First-principles data

crystal; space group; system; theory; result
MoWSSe3; P2/m; two-dimensional (2D) nanosheet, 2-layer; optB88-vdW; ionization potential 5.44 eV
Ga4W; Im-3m; -; HSE; computed gap between filled and empty levels 0.066 eV